Compound	Method	Remark	Result
amorphous Nb41La39Al20 oxide	r²SCAN	a learned potential made the glass	total dielectric constant (electronic + ionic) 19.1
a-Hf₀.₅₃Pb₀.₁₉Ge₀.₁₇Zr₀.₁₁O₁.₈₁	r2SCAN with HSE06's shift	a learned potential made the glass	calculated optical band gap (Tauc) 4.18 eV; refractive index (633 nm) 2.087
a-La₀.₄₂Al₀.₃Sc₀.₂₈O₁.₅	r2SCAN with HSE06's shift	a learned potential made the glass	calculated optical band gap (Tauc) 5.57 eV; refractive index (633 nm) 1.976
a-Ge₂₈S₇₂	r2SCAN+rVV10	a learned potential made the glass	density 2.521 g cm⁻³; elastic modulus 11.4 GPa; CN_avg 2.56; average bond length 2.213 Å; energy of formation from the elements -0.233 eV/atom
a-Ga₂₃Ge₂₈Se₃₅Te₁₄	r2SCAN with HSE06's shift	a learned potential made the glass	refractive index (1550 nm) 3.520
a-Ti₀.₈Sr₀.₁₃Ta₀.₀₇O₁.₉₀₅	r²SCAN	a learned potential made the glass	total dielectric constant (electronic + ionic) 27.6
a-As₂₉S₃₀Sb₃₁Se₁₀	r2SCAN with HSE06's shift	a learned potential made the glass	refractive index (1550 nm) 3.427
amorphous As50Ge16Te34	r2SCAN with HSE06's shift	a learned potential made the glass	refractive index (1550 nm) 4.299
a-Al₀.₃₈Si₀.₂₆Y₀.₂₄Hf₀.₁₂O₁.₆₉	r2SCAN+rVV10	a learned potential made the glass	density 4.365 g cm⁻³; elastic modulus 114 GPa; mean cationic coordination number ⟨CN⟩ 5.09; average bond length 1.975 Å; energy of formation from the elements -3.37 eV/atom
a-ZrHfSiOxNy (Zr:Hf:Si = 81:14:5, O:N = 80:20)	r²SCAN	a learned potential made the glass	total dielectric constant (electronic + ionic) 24.3
a-SiAlLaOxNy (Si:Al:La = 55:32:13, O:N = 86:14)	r2SCAN with HSE06's shift	a learned potential made the glass	refractive index (633 nm) 1.699
a-S₂₂Si₁₆Te₆₂	r2SCAN+rVV10	a learned potential made the glass	density 4.434 g cm⁻³; elastic modulus 16.9 GPa; CN_avg 2.41; average bond length 2.522 Å; energy of formation from the elements -0.138 eV/atom